Simulation summary

formula	symmetry	theory	shear modulus [GPa]	Young's modulus [GPa]	experiment
CsCrV₂O₇	P2/c	r²SCAN+U	42	104	-
Cs$_2$O$_8$V$_3$	P4bm	r2SCAN meta-GGA	22	56	-
CsCuS$_4$Y$_2$	Cmcm	r2SCAN meta-GGA	34	85	-
nickeline (NiAs)	P63/mmc	r2SCAN meta-GGA	58	154	-
F$_5$Li$_2$Mn	C2/c	r²SCAN+U	27	71	-
V3O5	P2/c	r²SCAN+U	94	245	-
Br$_2$S$_2$Zr	C2/m	r²SCAN+rVV10	13	32	-
MgHgCd2Se4	I-42m	r²SCAN+rVV10	15	40	-
BaO$_3$	Aea2	r2SCAN meta-GGA	18	49	-
Mn8Si2B3	Pmmn	r2SCAN meta-GGA	115	275	-
CuSn$_3$Zr$_5$	P6$_3$/mcm	r2SCAN meta-GGA	69	173	-
BCMo$_2$	Cmcm	r2SCAN meta-GGA	196	491	Young's modulus 460 GPa (orthorhombic)
Pt$_5$Ti$_2$V	P4/mmm	r2SCAN meta-GGA	104	269	-
S$_3$SbSc$_4$	P6$_3$/mmc	r2SCAN meta-GGA	57	143	-
wurtzite MnO	-	r²SCAN+U	26	72	MnO (Fm-3m): shear modulus 68.3 GPa (300 K), Young's modulus 176 GPa (polycrystal, 298 K)
FeMoP	Pnma	r2SCAN meta-GGA	154	390	-